DFT results

Q: What does r²SCAN+D3(BJ) give for a freestanding sheet of TaMo4S10 (Cm) (2-layer)?
A: The electronic DOS in a window of about ±0.2 eV centered on the Fermi energy is 0.227 states/eV per atom.

Q: What does PBEsol give for FeCo3 (P-3m1)?
A: The heat of formation is 0.02 eV/atom.

Q: What does optB88-vdW give for the (100) surface of In3Sn (I4/mmm) (9.4 Å film)?
A: The vacuum work function is 4.16 eV.

Q: What does PET-OMAD-S (machine-learned potential) give for the (100) face of Cs2PbCl2Br2 (I4/mmm) (11.2 Å slab)?
A: The γ_surf is 0.10 J/m2.

Task: estimate the PBEsol result for Ni substituting for Co (11-fold site) in CuCo2Ge2 (P2/c) (1 in 12) (remark: doubtful: it relaxed to a cell whose proportions differ from the given one's by over 8%).
Answer: substitutional energy -0.12 eV

Task: estimate the HSE06 result for a neutral Bi-on-Sc antisite defect (Bi(Sc)) in Sc2Sn3Bi (I4_1/amd) (24-atom supercell).
Answer: electronic DOS in a window of about ±0.4 eV centered on the Fermi energy 0.410 states/eV per atom

Task: estimate the r2SCAN result for a Mo atom occupying a Fe lattice site (Mo(Fe)) (site 1 of 3) in Fe3Co5 (P4mm) (1 in every 12 substituted).
Answer: substitutional energy 1.47 eV

Task: estimate the PBEsol+DMFT result for Pt12Co2Ni (I4/m).
Answer: theoretical electronic band gap 0.00 eV